transition state of the gas-phase silylation NbH3Cp2 + SiH4 → NbH2(SiH3)Cp2 + H2, reaction path with spin multiplicity 1 by ωB97X-D3(BJ) => incipient H–H bond length 1.19 angstrom, Mayer bond-order index for the developing H-H bond 0.24
reactant complex of the gas-phase reaction MoH2Cp2 + Si(OOH)(OSiH3)3 → MoH(OOSi(OSiH3)3)Cp2 + H2, singlet; second reactant: a molecular model of a hydroperoxide; surface modeled: silica by ωB97X-D3(BJ) => interatomic distance for the H-H bond made in the reaction 1.73 angstrom, Mayer bond index for the H-H bond formed by the reaction 0.04